| formula | space group | case | method | remark | formation energy [eV] |
|---|---|---|---|---|---|
| Pb7S3SeTe3 | Cm | Va_{Te}^0 (site 1 of 3), 42-atom cell, from the pure elements | r²SCAN | - | 2.17 |
| VPt12Au3 | P4/mmm | Va_{Au}^0 (site 2 of 2), 32-atom cell, from the pure elements | GGA-PBEsol | - | 0.89 |
| Hg2Zn3S3Se2 | R3m | Va_{Zn}^0 (site 1 of 3), 40-atom cell, from the pure elements | SevenNet-0 (machine-learned potential) | - | 2.09 |
| CaMg5P4 | P-3m1 | neutral P vacancy (next to 7 Mg), 40-atom cell, from the pure elements | GGA-PBEsol | - | 3.10 |
| RuPtZnAl | F-43m | Zn_{Ru}^0, 32-atom cell, from the pure elements | BEEF-vdW | doubtful: it includes the strain energy of another functional's geometry | 0.54 |
| VNi2Zn | P4/mmm | O_{i}^0, 32-atom cell, from the pure elements | DFT-LDA | doubtful: it includes the strain energy of another functional's geometry | -1.06 |
| PbCdSn2Se4 | Pmmm | Pb_{Se}^0 (next to 2 Cd and 4 Sn), 32-atom cell, from the pure elements | DFT-LDA | doubtful: it includes the strain energy of another functional's geometry | 1.69 |
| Ti3TaWC5 | R3m | Va_{C}^0 (site 4 of 5), 40-atom cell, from the pure elements | r²SCAN | - | 0.13 |
| MgLaSn6 | P4/mmm | neutral La vacancy, 32-atom cell, from the pure elements | GGA-PBEsol | - | 3.06 |
| Cd3SnTe4 | I-42m | Cd_{Sn}^0, 32-atom cell, from the pure elements | r²SCAN | - | -1.30 |
| K2PbCr2O8 | R-3m | Va_{O}^0 (site 1 of 2), 26-atom cell, from the pure elements | HSE | doubtful: it includes the strain energy of another functional's geometry | 3.16 |
| Zr2Se3Te | C2/m | Va_{Se}^0 (site 3 of 3), 36-atom cell, from the pure elements | PET-OMat-S+D3(BJ) (machine-learned potential) | - | 2.91 |
| TaNbInC | P-6m2 | Ta_{i}^0, 32-atom cell, from the pure elements | r²SCAN+SOC | doubtful: it includes the strain energy of another functional's geometry | 6.65 |
| Zr2Ta2MoC5 | C2/m | Mo_{Ta}^0, 30-atom cell, from the pure elements | MS-B86bl | doubtful: it includes the strain energy of another functional's geometry | 1.51 |
| Ga2Al2P3Sb | P3m1 | neutral Al-on-Sb antisite, 32-atom cell, from the pure elements | GGA-PBEsol | doubtful | 0.76 |
| Ca3Mg7Ag4 | C2/m | Mg_{i}^0, 42-atom cell, from the pure elements | HSE | doubtful: it includes the strain energy of another functional's geometry | 0.80 |